Simulation summary

| Crystal | Space group | Case | Theory | Remark | Result |
|---|---|---|---|---|---|
| TiS | P63/mmc | Bi substituting for Ti, 1 in 18 | TM | doubtful: it includes the strain energy of another functional's geometry | substitutional energy 5.58 eV |
| ScTiN | Pnma | (100) surface, 10.6 Å film | HSE | doubtful: it includes the strain energy of another functional's geometry | surface energy per unit area 1.75 J m-2 |
| CrWCN | P3m1 | (11-20) surface, 4.2 Å film | optB86b-vdW | - | work function 4.66 eV |
| tetragonal Co-In compound CoIn6 | P4/mmm | - | BEEF-vdW | - | density of states N(E) averaged over approximately EF ± 0.4 eV 0.593 states/eV per atom |
| monoclinic Al4Ga2InN10Sc3 | C2 | - | PET-MAD-S 1.6 (machine-learned potential) | - | polycrystalline transverse sound velocity 4.314 km/s; Debye temperature (elastic) 622.8 K |
| orthorhombic TaCoSi (tantalum cobalt silicide) | Pnma | neutral vacancy on the cobalt sublattice, 24 atoms per supercell, pure elements as reference | GGA-PBEsol | - | defect formation enthalpy ΔHf 2.47 eV |
| trigonal VMoC (vanadium molybdenum carbide) | P3m1 | (11-20) surface, t_film = 4.4 Å | BEEF-vdW | - | density of states N(E) averaged over approximately EF ± 0.2 eV 1.044 states/eV per atom |
| rhombohedral Al2Ga2N3P | R3m | (11-20) surface, t_film = 8.2 Å | r2SCAN+SOC | doubtful: it includes the strain energy of another functional's geometry | surface energy per unit area 0.98 J m-2 |
| Cd2Zn4SeTe5 | P1 | B substituting for Zn (site 1 of 4), 1 in 8 | GGA-PBEsol | - | substitutional energy 3.10 eV |
| monoclinic Pd-Ag-Ga compound Pd8AgGa2 | C2/m | (110) surface, t_film = 11.4 Å | PET-OMAD-S (machine-learned potential) | - | surface energy per unit area 1.65 J m-2 |
| cubic LaCrCl6 (lanthanum chromium chloride) | Fm-3m | - | HSE | - | total magnetic moment per atom 0.38 μ_B/atom |
| Hf2TiMoN2 | Amm2 | (010) surface, 11.2 Å film | r²SCAN | - | work function 3.78 eV |
| tetragonal CCaNNi | P4/nmm | oxygen-for-nitrogen substitution, substitution level 1/8 | r²SCAN | - | unit-cell parameter a 3.437 Å; c-axis lattice parameter 7.407 Å; mean distance between the dopant and the closest atom 1.462 Å; atomic volume change ΔΩ/Ω0 -0.487 % |
| tetragonal CdHgMgS4Zn | I-4 | - | GGA-PBEsol | - | average volume per atom 22.8 Å³/atom |
| monoclinic YLuO3 (yttrium lutetium oxide) | Cm | barium-for-lutetium substitution (site 2 of 3), substitution level 1/6 | HSE | - | unit-cell parameter a 13.93 Å; lattice parameter b 3.549 Å; c-axis lattice parameter 8.667 Å; average of the 6 shortest interatomic distances from the doping site 2.578 Å; atomic volume change ΔΩ/Ω0 4.910 % |
| monoclinic Ba2Cu2Cd2S5 (barium copper cadmium sulfide) | C2/m | (100) surface, t_film = 6.6 Å | optB88-vdW | - | IP 3.54 eV |